compound	symmetry	theory	result
Sc2SbBi	Pbcm	r²SCAN	lattice parameter along the a axis 8.414 Å; b-axis length 7.284 Å; cell length c 7.001 Å; ρ 6.513 g/cm³; average nearest-neighbor distance 2.975 Å; shortest interatomic distance 2.963 Å
AlCu<sub>2</sub>Rh<sub>2</sub>Nb<sub>3</sub>	Pmm2	r²SCAN	lattice parameter along the a axis 4.373 Å; b-axis length 4.388 Å; cell length c 6.286 Å; ρ 8.792 g/cm³; average nearest-neighbor distance 2.566 Å; average nearest-neighbor distance around Nb (CN = 4) 2.654 Å
CoCu	Pmma	r²SCAN	lattice parameter along the a axis 4.115 Å; b-axis length 2.436 Å; cell length c 4.489 Å; ρ 9.037 g/cm³; average nearest-neighbor distance 2.413 Å; average nearest-neighbor distance around Co (CN = 12) 2.518 Å
Al<sub>5</sub>Fe<sub>6</sub>Mn	Cmmm	GGA-PBEsol	lattice parameter along the a axis 4.000 Å; b-axis length 11.99 Å; cell length c 5.647 Å; ρ 6.436 g/cm³; average nearest-neighbor distance 2.428 Å; shortest interatomic distance 2.420 Å